DFT results

Within DFT (r2SCAN), a Ga atom (bonded to 4 O; 3.14 Å from the defect) at interstitial H (charge -1; as a hydroxyl; nearest metals In at 2.6 Å, Zn at 2.7 Å, In at 2.7 Å, Ga at 3.0 Å and Ga at 3.1 Å) in a-InGaZnO4 (low density, 4.75 g/cc) (remark: not checked against measurements; a learned potential made the glass; metals trap two of the electrons, and in HSE06 such forms are almost never as stable as charge +1; without the cell's charged background, about 0.2 eV higher per unit of positive charge; with the core hole its sign may differ) is found to have an initial-state Ga 1s binding energy relative to the average for gallium in the defect-free film of 0.10 eV and an initial-state ΔBE(Ga 1s) vs. the same atom without the defect of -0.01 eV.